At the hybrid DFT (HSE06) level, TlReO4 (space group I41/amd) shows a calculated band gap of 4.29 eV.

According to r2SCAN+rVV10, Cs$_{2}$Ba$_{2}$V$_{3}$F$_{12}$ (space group P$\bar{3}$) has a density of 5.21 g/cm³, an energy above competing phases of 38 meV/atom and a cohesive energy of 5.08 eV/atom.